compound  space group  case  functional  remark  result
AlNiF6  R-3  lattice parameters set to CrNiF6 values  DFT-PBEsol  doubtful: two programs disagree under PBEsol  DOS near EF (about ±0.2 eV) 0.796 states/eV per atom; DOS spin polarization near EF -91.17 %; maximum site-projected spin moment 2.099 μB
Ti4Si3Ge  Cmmm  -  DFT-HSE06  -  DOS near EF (about ±0.2 eV) 0.350 states/eV per atom
ordered Ti0.5Hf0.5Ir  P4/mmm  -  DFT-PBEsol  -  DOS near EF (about ±0.2 eV) 0.668 states/eV per atom; mean magnitude of the group velocity on the Fermi surface 3.686 10⁵ m/s; Hill-averaged shear modulus GH 85.40 GPa; isotropic Young's modulus in the Voigt–Reuss–Hill (VRH) scheme 228.7 GPa; elastic constant C11 363.8 GPa; elastic constant C12 152.6 GPa
Nb6IrAl  Pm-3  on the lattice of W6IrAl  HSE12  -  DOS near EF (about ±0.2 eV) 0.580 states/eV per atom
SrMgAgSn2  I-4m2  +3% axial strain in the [001] direction  OFR2  -  DOS near EF (about ±0.2 eV) 0.221 states/eV per atom; E(ε) − E(0) 5.822 meV/atom; σ (uniaxial, tension positive) 2.399 GPa
Sc2HfO2  Immm  lattice parameters set to Sc2HfN2 values  DFT-PBEsol  -  DOS near EF (about ±0.2 eV) 0.689 states/eV per atom
Sc2PN  P4/mmm  -  rVV10  -  DOS near EF (about ±0.2 eV) 0.076 states/eV per atom
Ti6BAs2  P-62m  -  DFT-HSE06  -  DOS near EF (about ±0.2 eV) 0.254 states/eV per atom; Hill-averaged shear modulus GH 112.7 GPa; isotropic Young's modulus in the Voigt–Reuss–Hill (VRH) scheme 274.4 GPa; elastic constant C11 329.8 GPa; elastic constant C12 98.56 GPa; elastic constant C13 93.82 GPa
BaSr2Mg  P4mm  lattice parameters set to BaSr2Zn values  WC  -  DOS near EF (about ±0.2 eV) 1.090 states/eV per atom; mean magnitude of the group velocity on the Fermi surface 2.496 10⁵ m/s
SnSTe  P3m1  -  TASK  -  DOS near EF (about ±0.2 eV) 0.232 states/eV per atom
Ga3NPSb  P3m1  under 2 GPa  DFT-HSE06  -  DOS near EF (about ±0.2 eV) 0.078 states/eV per atom
Mg2YCu2  I4/mmm  lattice parameters set to Mg2YPd2 values  r2SCAN+rVV10  -  DOS near EF (about ±0.2 eV) 0.546 states/eV per atom
BaAg2Si2  I4/mmm  -  HISS  -  DOS near EF (about ±0.2 eV) 0.305 states/eV per atom
YIrAl2  Cmcm  -  TM  -  DOS near EF (about ±0.2 eV) 0.634 states/eV per atom
Ag5Li  Pmmm  -  DFT (LDA)  -  DOS near EF (about ±0.2 eV) 0.250 states/eV per atom
Ti3CuZn2  P4/mmm  -  DFT-HSE06  -  DOS near EF (about ±0.2 eV) 0.476 states/eV per atom; DOS spin polarization near EF 6.88 %; maximum site-projected spin moment 0.827 μB
HfZr2  P6/mmm  -  r2SCAN+SOC  -  DOS near EF (about ±0.2 eV) 0.712 states/eV per atom; mean magnitude of the group velocity on the Fermi surface 3.666 10⁵ m/s
ZrNbCB  P4/mmm  -  DFT-PBEsol  -  DOS near EF (about ±0.2 eV) 0.237 states/eV per atom; mean magnitude of the group velocity on the Fermi surface 4.272 10⁵ m/s; Hill-averaged shear modulus GH 155.6 GPa; isotropic Young's modulus in the Voigt–Reuss–Hill (VRH) scheme 383.0 GPa; elastic constant C11 417.4 GPa; elastic constant C12 166.3 GPa
Sc2SbSe  P4/mmm  on the lattice of In2SbSe  SCAN  -  DOS near EF (about ±0.2 eV) 0.562 states/eV per atom; mean magnitude of the group velocity on the Fermi surface 4.648 10⁵ m/s
Ti3Ir2PdGaAl2  Amm2  -  DFT-HSE06  -  DOS near EF (about ±0.2 eV) 0.141 states/eV per atom
Nb3Ru4Ag  I4/mmm  lattice parameters set to Nb3Ru4Cu values  r2SCAN+SOC  -  DOS near EF (about ±0.2 eV) 0.331 states/eV per atom
HfTi3Zn2  P4mm  on the lattice of HfTi3Cu2  DFT-r2SCAN  -  DOS near EF (about ±0.2 eV) 0.862 states/eV per atom; free-carrier plasma energy averaged over all directions 3.955 eV; intraband plasma frequency ωp (E ∥ ab) 4.192 eV; ħω_p,c 3.434 eV; ρ0λ averaged over transport directions 10.84 10⁻¹⁶ Ω m²; in-plane ρ0 × λ (⊥ c) 9.661 10⁻¹⁶ Ω m²
Hf3Se  Cmcm  -  LDA (VWN)  -  DOS near EF (about ±0.2 eV) 0.628 states/eV per atom
Ti3RhPt2  P4/mmm  -  TM  -  DOS near EF (about ±0.2 eV) 1.088 states/eV per atom
Pt7Ga  Fm-3m  -  DFT-r2SCAN  doubtful  DOS near EF (about ±0.2 eV) 1.111 states/eV per atom
WTaGeSi3  Cm  -  DFT-PBEsol  -  DOS near EF (about ±0.2 eV) 0.236 states/eV per atom; Hill-averaged shear modulus GH 163.4 GPa; isotropic Young's modulus in the Voigt–Reuss–Hill (VRH) scheme 386.3 GPa; free-carrier plasma energy averaged over all directions 4.249 eV; ρ0λ averaged over transport directions 18.35 10⁻¹⁶ Ω m²; isotropic Poisson ratio (VRH) 0.182
PbCdSnTe3  Imm2  -  MVS  -  DOS near EF (about ±0.2 eV) 0.059 states/eV per atom
PtNiTe4  C2/m  -  DFT (LDA)  -  DOS near EF (about ±0.2 eV) 0.491 states/eV per atom
Sc2NbZn  P4/mmm  biaxially strained by -3.6% in the (100) plane  DFT-r2SCAN  -  DOS near EF (about ±0.2 eV) 0.825 states/eV per atom; mean magnitude of the group velocity on the Fermi surface 3.392 10⁵ m/s; E(ε) − E(0) 28.63 meV/atom; average of the two in-plane principal stresses (tension taken as positive) -6.180 GPa
VCo3Zn2  P4/mmm  -  PBEsol+SOC  -  DOS near EF (about ±0.2 eV) 0.653 states/eV per atom
Sc2Te3  C2/c  at 4 GPa  DFT (LDA)  -  DOS near EF (about ±0.2 eV) 0.107 states/eV per atom
Ta2WRu  F-43m  -  AM05  -  DOS near EF (about ±0.2 eV) 0.653 states/eV per atom; mean magnitude of the group velocity on the Fermi surface 3.483 10⁵ m/s